Computed values

rSCAN gives LuNbSi (P4/nmm) a density of states within about 0.4 eV of the Fermi level of 0.701 states/eV per atom. HSE06 gives Sr_{La} (14-fold site) in LaRhSn2 (C2/m) (substitution level 1/8) a density of states within about 0.4 eV of the Fermi level of 0.361 states/eV per atom. r2SCAN gives V_{Mn}^{0} in Li2ScMnSe4 (P2/m) (32-atom supercell) a density of states within about 0.4 eV of the Fermi level of 0.220 states/eV per atom, a spin polarisation near the Fermi level of 46.82 %, a net spin moment of the cell of 9.057 μB and a largest spin moment on one atom of 3.690 μB. SCAN gives Ga_{Al} (6-fold site) in Pt2Al3 (P-3m1) (substitution level 1/27) a density of states within about 0.4 eV of the Fermi level of 0.181 states/eV per atom. optB88-vdW predicts that Bi_{Se} (site 4 of 4) in Pt3TeSSe4 (P3m1) (substitution level 1/16) has a density of states within about 0.4 eV of the Fermi level of 0.286 states/eV per atom. MS-PBEl gives Ba2SnBiO6 (Fm-3m) a density of states within about 0.4 eV of the Fermi level of 0.099 states/eV per atom. PBEsol gives In_{i}^{0} in RhIn4 (P2/m) (30-atom supercell) a density of states within about 0.4 eV of the Fermi level of 0.492 states/eV per atom. PBEsol gives V_{U}^{0} in UPS (P4/nmm) (24-atom supercell) a density of states within about 0.4 eV of the Fermi level of 1.442 states/eV per atom, a spin polarisation near the Fermi level of 58.31 %, a net spin moment of the cell of 11.51 μB and a largest spin moment on one atom of 1.569 μB.